Simulation summary

At the HSE06 on r2SCAN geometries level, Ga-site Au at the As core of the vacancy-type Frank partial dislocation in gallium arsenide in F-43m, cubic (1/3⟨111⟩ partial dislocation, line along ⟨110⟩, fault in the (111) plane, core configuration of lowest energy found, periodic images of the defect 16.0 Å apart along the line) (remark: not checked against measurements) shows an equilibrium charge state q at the dislocation core for E<sub>F</sub> = E<sub>VBM</sub> + E<sub>g</sub>/2 of 0.00 e, a most stable charge state in the bulk with the Fermi level at mid-gap of -1 e, a charge transition level ε(0/-2) at the dislocation core, relative to the bulk VBM of 1.14 eV, a +1/0 charge-state transition energy in the bulk crystal, away from the dislocation, referenced to the bulk valence band edge of 0.02 eV, a 0/-1 charge-state transition energy in the bulk crystal, away from the dislocation, referenced to the bulk valence band edge of 0.36 eV and a -1/-2 charge-state transition energy in the bulk crystal, away from the dislocation, referenced to the bulk valence band edge of 0.70 eV.
According to HSE06 on r2SCAN geometries, Se_N at an a-type edge threading dislocation in aluminum nitride in P6<sub>3</sub>mc, hexagonal (Burgers vector 1/3⟨11-20⟩, line along [0001], glide plane (1-100), core structure: 4 ring, one defect per 10.0 Å of line) (remark: not checked against measurements) has an equilibrium charge state q at the dislocation core for E<sub>F</sub> = E<sub>VBM</sub> + E<sub>g</sub>/2 of 1 e, a most stable charge state in the bulk with the Fermi level at mid-gap of 1 e, a charge transition level ε(+1/0) at the dislocation core, relative to the bulk VBM of 3.31 eV and a +1/0 charge-state transition energy in the bulk crystal, away from the dislocation, referenced to the bulk valence band edge of 5.23 eV.
At the r2SCAN level, an extra In atom in amorphous La2Si2O7 (Fermi level at mid-gap) (remark: not checked against measurements; a learned potential made the glass) shows a thermodynamically stable charge state of 1 e.
At the HSE06 on r2SCAN geometries level, Ga_Si at an a-type edge threading dislocation in silicon carbide in P6<sub>3</sub>mc, hexagonal (4H, Burgers vector b = 1/3⟨11-20⟩, dislocation line ∥ [0001], (1-100) glide plane, most stable core found, one defect every 10.1 Å along the dislocation) (remark: not checked against measurements) shows an equilibrium charge state q at the dislocation core for E<sub>F</sub> = E<sub>VBM</sub> + E<sub>g</sub>/2 of -1 e, a most stable charge state in the bulk with the Fermi level at mid-gap of -1 e, a charge transition level ε(0/-1) at the dislocation core, relative to the bulk VBM of 1.37 eV and a 0/-1 charge-state transition energy in the bulk crystal, away from the dislocation, referenced to the bulk valence band edge of 0.17 eV.
According to HSE06 on r2SCAN geometries, Mg on Si's site at the 90° Shockley partial in Si in Fd-3m (Burgers vector 1/6⟨112⟩, line along ⟨110⟩, glide plane (111), core structure: glide set, with the single-period reconstruction, one defect per 15.4 Å of line) (remark: not checked against measurements) has an equilibrium charge state q at the dislocation core for E<sub>F</sub> = E<sub>VBM</sub> + E<sub>g</sub>/2 of 0.00 e, a most stable charge state in the bulk with the Fermi level at mid-gap of -1 e, a charge transition level ε(0/-2) at the dislocation core, relative to the bulk VBM of 0.86 eV, a +1/0 charge-state transition energy in the bulk crystal, away from the dislocation, referenced to the bulk valence band edge of 0.24 eV, a 0/-1 charge-state transition energy in the bulk crystal, away from the dislocation, referenced to the bulk valence band edge of 0.45 eV and a -1/-2 charge-state transition energy in the bulk crystal, away from the dislocation, referenced to the bulk valence band edge of 0.81 eV.
At the HSE06 on r2SCAN geometries level, Cu on Zn's site at the threading screw (c-type) dislocation in ZnO in P63mc (Burgers vector [0001], line along [0001], lowest core structure found, one defect per 10.4 Å of line) (remark: not checked against measurements) shows an equilibrium charge state q at the dislocation core for E<sub>F</sub> = E<sub>VBM</sub> + E<sub>g</sub>/2 of 0.00 e, a most stable charge state in the bulk with the Fermi level at mid-gap of 0.00 e, a charge transition level ε(+1/0) at the dislocation core, relative to the bulk VBM of 0.95 eV and a +1/0 charge-state transition energy in the bulk crystal, away from the dislocation, referenced to the bulk valence band edge of 0.07 eV.
According to DD-PBE0 on r2SCAN geometries, Ir_i in amorphous GeSe<sub>2</sub> (E<sub>F</sub> at midgap) (remark: not checked against measurements; a learned potential made the glass; the guest binds to a flaw of the glass in some cells) has a thermodynamically stable charge state of 1 e.
At the PBEsol on r2SCAN geometries level, interstitial Mn in a-SiN:H with 20 at.% H (E<sub>F</sub> at midgap) (remark: not checked against measurements; the glass is a bond-switching model; no lower charge was tried; the guest binds to a flaw of the glass in some cells) shows a thermodynamically stable charge state of 0.00 e.
At the HSE06 on r2SCAN geometries level, an extra Ge atom in organosilicate glass (SiCOH) with one methyl group to each Si (Fermi level at mid-gap) (remark: not checked against measurements; the glass is a bond-switching model; no lower charge was tried) shows a thermodynamically stable charge state of 0.00 e.
According to r2SCAN+rVV10 on r2SCAN geometries, an extra Ir atom in amorphous Ga2O3 (Fermi level at mid-gap) (remark: not checked against measurements; a learned potential made the glass) has a thermodynamically stable charge state of 3 e.
According to HSE06 on r2SCAN geometries, an extra La atom in ordinary-density amorphous SiO<sub>2</sub> built by bond switching (E<sub>F</sub> at midgap) (remark: not checked against measurements; the glass is a bond-switching model) has a thermodynamically stable charge state of 1 e.
At the DD-PBE0 on r2SCAN geometries level, Zn_i in amorphous Ga<sub>2</sub>O<sub>3</sub> (E<sub>F</sub> at midgap) (remark: not checked against measurements; a learned potential made the glass) shows a thermodynamically stable charge state of 2 e.
At the HSE06 on r2SCAN geometries level, an extra Ni atom in porous OSG (SiCOH) with CH3:Si = 2:3 (E<sub>F</sub> at midgap) (remark: not checked against measurements; the glass is a bond-switching model; a higher charge may be more stable) shows a thermodynamically stable charge state of 1 e.
According to HSE06 on r2SCAN geometries, Mn_In at the P-core Lomer edge dislocation in indium phosphide in F-43m, cubic (Burgers vector 1/2⟨110⟩, line along ⟨110⟩, glide plane (001), core structure: 5/7 ring, one defect per 16.7 Å of line) (remark: not checked against measurements; the crystal between the cell's cores is strongly sheared) has an equilibrium charge state q at the dislocation core for E<sub>F</sub> = E<sub>VBM</sub> + E<sub>g</sub>/2 of -1 e, a most stable charge state in the bulk with the Fermi level at mid-gap of -1 e and a 0/-1 charge-state transition energy in the bulk crystal, away from the dislocation, referenced to the bulk valence band edge of 0.11 eV.
According to HSE06 on r2SCAN geometries, Pd interstitial at the 90° Shockley partial dislocation in germanium in Fd-3m, cubic (Burgers vector 1/6⟨112⟩, line along ⟨110⟩, glide plane (111), core structure: glide set, with the double-period reconstruction, one defect per 16.1 Å of line) (remark: not checked against measurements; an electronic state is unsure) has an equilibrium charge state q at the dislocation core for E<sub>F</sub> = E<sub>VBM</sub> + E<sub>g</sub>/2 of 0.00 e and a most stable charge state in the bulk with the Fermi level at mid-gap of 0.00 e.
At the r2SCAN level, Cr_i in amorphous InGaZnO<sub>4</sub> (E<sub>F</sub> at midgap) (remark: not checked against measurements; a learned potential made the glass) shows a thermodynamically stable charge state of 3 e.
At the HSE06 on r2SCAN geometries level, an extra Ir atom in amorphous La2O3 (Fermi level at mid-gap) (remark: not checked against measurements; a learned potential made the glass) shows a thermodynamically stable charge state of 2 e.
At the HSE06 on r2SCAN geometries level, a single Ag atom inserted into an organosilicate glass network (SiCOH) with a 2:3 ratio of methyl groups to Si atoms (E<sub>F</sub> at midgap) (remark: not checked against measurements; the glass is a bond-switching model) shows a thermodynamically stable charge state of 1 e.
At the r2SCAN+rVV10 on r2SCAN geometries level, an extra Rh atom in phosphosilicate glass with one P to eight Si (Fermi level at mid-gap) (remark: not checked against measurements; the glass is a bond-switching model) shows a thermodynamically stable charge state of 1 e.
At the HSE06 on r2SCAN geometries level, Zn_Al at the P core of the 30° Shockley partial dislocation in aluminum phosphide in F-43m, cubic (Burgers vector 1/6⟨112⟩, line along ⟨110⟩, glide plane (111), core structure: glide set, with its core atoms paired along the line, one defect per 15.5 Å of line) (remark: not checked against measurements) shows an equilibrium charge state q at the dislocation core for E<sub>F</sub> = E<sub>VBM</sub> + E<sub>g</sub>/2 of -1 e, a most stable charge state in the bulk with the Fermi level at mid-gap of -1 e and a 0/-1 charge-state transition energy in the bulk crystal, away from the dislocation, referenced to the bulk valence band edge of 0.19 eV.
According to HSE06 on r2SCAN geometries, an extra Mg atom in borophosphosilicate glass with three B and two P to 14 Si (Fermi level at mid-gap) (remark: not checked against measurements; the glass is a bond-switching model; no lower charge was tried) has a thermodynamically stable charge state of 2 e.
According to r2SCAN+rVV10 on r2SCAN geometries, an extra Sn atom in amorphous HfO2 (Fermi level at mid-gap) (remark: not checked against measurements; a learned potential made the glass) has a thermodynamically stable charge state of 2 e.
At the r2SCAN+rVV10 on r2SCAN geometries level, an extra Ir atom in ordinary-density amorphous SiO<sub>2</sub> built by bond switching (E<sub>F</sub> at midgap) (remark: not checked against measurements; the glass is a bond-switching model) shows a thermodynamically stable charge state of 0.00 e.
According to HSE06 on r2SCAN geometries, interstitial Na at the perfect basal screw dislocation in GaN in P63mc (Burgers vector 1/3⟨11-20⟩, line along ⟨11-20⟩, core structure: shuffle set, in the middle of a six-membered ring, one defect per 12.7 Å of line) (remark: not checked against measurements) has an equilibrium charge state q at the dislocation core for E<sub>F</sub> = E<sub>VBM</sub> + E<sub>g</sub>/2 of 1 e, a most stable charge state in the bulk with the Fermi level at mid-gap of 1 e, a charge transition level ε(+2/+1) at the dislocation core, relative to the bulk VBM of 0.69 eV, a charge transition level ε(+1/0) at the dislocation core, relative to the bulk VBM of 1.93 eV and a charge transition level ε(0/-1) at the dislocation core, relative to the bulk VBM of 2.21 eV.
At the PBEsol on r2SCAN geometries level, Rh_i in amorphous ZnSnO<sub>3</sub> (E<sub>F</sub> at midgap) (remark: not checked against measurements; a learned potential made the glass) shows a thermodynamically stable charge state of 3 e.
According to HSE06 on r2SCAN geometries, a single Fe atom inserted into an organosilicate glass network (SiCOH) with a 2:3 ratio of methyl groups to Si atoms (E<sub>F</sub> at midgap) (remark: not checked against measurements; the glass is a bond-switching model; a higher charge may be more stable) has a thermodynamically stable charge state of 1 e.
At the r2SCAN level, an extra Sn atom in amorphous Zr2Al2O7 (Fermi level at mid-gap) (remark: not checked against measurements; a learned potential made the glass) shows a thermodynamically stable charge state of 2 e.
According to HSE06 on r2SCAN geometries, Si on Sb's site at the Sb core of the 30° Shockley partial in AlSb in F-43m (Burgers vector 1/6⟨112⟩, line along ⟨110⟩, glide plane (111), core structure: glide set, with its core atoms paired along the line, one defect per 17.5 Å of line) (remark: not checked against measurements) has an equilibrium charge state q at the dislocation core for E<sub>F</sub> = E<sub>VBM</sub> + E<sub>g</sub>/2 of -1 e and a most stable charge state in the bulk with the Fermi level at mid-gap of -1 e.
According to DD-PBE0 on r2SCAN geometries, an extra Ir atom in amorphous SiOₓ with x = 1.5 (Fermi level at mid-gap) (remark: not checked against measurements; the glass is a bond-switching model; no lower charge was tried) has a thermodynamically stable charge state of 0.00 e.
According to r2SCAN+rVV10 on r2SCAN geometries, Co_i in amorphous In<sub>2</sub>O<sub>3</sub> (E<sub>F</sub> at midgap) (remark: not checked against measurements; a learned potential made the glass) has a thermodynamically stable charge state of 3 e.
At the r2SCAN level, Ta_i in amorphous Si<sub>2</sub>N<sub>2</sub>O (E<sub>F</sub> at midgap) (remark: not checked against measurements; a learned potential made the glass; the guest binds to a flaw of the glass in some cells) shows a thermodynamically stable charge state of 1 e.
According to PBEsol on r2SCAN geometries, an extra Ti atom in hydrogenated amorphous silicon carbonitride (SiCN:H) with 39% H (Fermi level at mid-gap) (remark: not checked against measurements; the glass is a bond-switching model; no lower charge was tried; this method may prefer other sites) has a thermodynamically stable charge state of 0.00 e.